1. amorphous InGaZnO_x (In/Ga/Zn molar ratio 1/3/2), O atom (bonded to 1 In and 2 Zn; 3.87 Å from the defect) at interstitial H (charge -1; as a hydroxyl; nearest metals Zn at 2.6 Å, In at 2.6 Å, In at 2.7 Å, Ga at 3.0 Å and Ga at 3.1 Å): HSE06 on r2SCAN geometries (remark: such values missed their lab check; a learned potential made the glass; metals trap two of the electrons, and in HSE06 such forms are almost never as stable as charge +1) ¹⁷O NMR quadrupolar coupling parameter C_Q 4.25 MHz
2. bromine–xenon neutral-atom pair in isolation, lowest electronic state found: scalar-relativistic r2SCAN relative energy E_rel of the second-lowest vs. the lowest electronic configuration found at 0.3 Å 0.56 eV, relative energy E_rel of the second-lowest vs. the lowest electronic configuration found at 0.35 Å 0.82 eV, relative energy E_rel of the second-lowest vs. the lowest electronic configuration found at 0.5 Å 0.25 eV, relative energy E_rel of the second-lowest vs. the lowest electronic configuration found at 0.6 Å 0.75 eV, relative energy E_rel of the second-lowest vs. the lowest electronic configuration found at 0.7 Å 0.65 eV, relative energy E_rel of the second-lowest vs. the lowest electronic configuration found at 1 Å 0.99 eV
3. amorphous In-Ga-Zn oxide (In:Ga:Zn = 4:1:1), O atom (bonded to 2 In and 1 Ga; 2.44 Å from the defect) at an O vacancy holding two H (charge 0; as two H on metals; the missing O was bonded to 2 In, 1 Ga and 1 Zn; nearest metals Ga at 2.0 Å, In at 2.4 Å, Zn at 2.4 Å, In at 2.5 Å and In at 3.2 Å): DFT (r2SCAN) (remark: not checked against measurements; a learned potential made the glass; with the core hole its sign may differ) initial-state ΔBE(O 1s) vs. the O mean in the defect-free film 0.26 eV, O 1s BE shift (initial state only, same atom, defective minus pristine) 0.19 eV
4. Al₀.₆₇Sc₀.₃₃N (wurtzite), B content 16.7% of cation sites, stress-free, one quasi-random Al24Sc16B8N48 cell: hybrid DFT (HSE06) open-circuit LA velocity along c, v_L^D 8.56 km s⁻¹